DFT results

Compound; Symmetry; System; Theory; Remark; ⟨d_NN⟩ [angstrom]; Film thickness (nucleus to nucleus) [angstrom]; Smallest interatomic separation [angstrom]
trigonal Ti2V4W3(10-11) slab; P-3m1; 10.2 Å thick; r2SCAN meta-GGA; doubtful; 2.569; 9.646; 2.509